DFT results

Compound & Space group & Theory & Result \\
\hline
ZnAl2Se3S & P1 & r2SCAN meta-GGA & band centre from the valence band top (filled shells, S 3p) -2.58 eV \\
La2Pd4AlGe3 & P-4m2 & r2SCAN meta-GGA & volume 19 Å³/atom \\
HfPd8Ga2 & C2/m & r2SCAN meta-GGA & colour CIELAB (L*) 78; colour CIELAB (a*) 0.00; colour CIELAB (b*) 1; colour CIELAB (C*) 1 \\
CaTi2Pd9 & P4/mmm & r2SCAN meta-GGA & plasma frequency 3.08 eV; rms Fermi velocity 3.38 ×10⁵ m/s; resistivity times mean free path 21.0 ×10⁻¹⁶ Ω m²; lowest plasma frequency 2.83 eV; highest plasma frequency 3.20 eV; resistivity times mean free path along best axis 19.6 ×10⁻¹⁶ Ω m² \\
C9H10O4 & P2_1 & r²SCAN+rVV10 & calculated least direct gap 3.88 eV \\
CuV2Se4 & Fd-3m & r2SCAN meta-GGA & interband ε2 (0.5 eV) 45; interband ε2 (0.75 eV) 22; interband ε2 (1 eV) 15; interband ε2 (1.25 eV) 9.7; interband ε2 (1.5 eV) 5.2; interband ε2 (2 eV) 5.4 \\
Ag3Cd2RuO6 & C2/m & r2SCAN meta-GGA & electron mass (at 20° from [101]) 1.2 m_e; electron mass (at 12° from [10−1]) 1.6 m_e; electron mass (along b) 2.6 m_e \\
Sm2MoO6 & C2/c & r2SCAN meta-GGA & hole mass (along c) 0.85 m_e \\
SrMg6Ag4 & P-6m2 & r2SCAN meta-GGA & unscreened plasma energy of free electrons 5.37 eV; least unscreened plasma energy over polarisations 4.64 eV; lowest plasmon 8.40 eV; plasmonic quality −ε1/ε2 at 633 nm 2.3; sunlight absorbed by an opaque piece 17 %; daylight through a 10 nm film 41 % \\
EuAl2Te4 & P4/nbm & r²SCAN+rVV10 & electron effective mass 0.29 m_e \\
Rb6Sn3Cl14 & P3 & r²SCAN+rVV10 & energy above hull 90 meV/atom; cohesive energy 3.23 eV/atom; density 2.76 g/cm³; formation energy with spin-orbit coupling -1.762 eV/atom \\
SrAuIn4 & Pmma & r2SCAN meta-GGA & formation energy -0.4 eV/atom \\
Y(SeO3)Cl & Pnma & r²SCAN with spin–orbit coupling & r2SCAN gap with the coupling 4.98 eV \\
Ca3Cu8Sn4 & P6_3mc & r2SCAN meta-GGA & states at Fermi level with spin-orbit coupling 0.37 per eV per atom \\
Ca3Zn2Sn4 & C2/m & r2SCAN meta-GGA & unscreened plasma energy of free electrons 2.85 eV; least unscreened plasma energy over polarisations 1.95 eV; lowest plasmon 12.75 eV; sunlight absorbed by an opaque piece 48 %; daylight through a 10 nm film 17 %; width of hyperbolic range 0.02 eV \\
Cs3InBr6 & P4_2/m & r²SCAN+rVV10 & electrons per atom (filled shells, Cs 5p) 6.0; band centre from the valence band top (filled shells, Cs 5p) -6.56 eV; electrons per atom (filled shells, In 5s) 0.9; band centre from the valence band top (filled shells, In 5s) -5.26 eV; electrons per atom (filled shells, In 5p) 1.5; electrons per atom (filled shells, Br 4p) 5.6 \\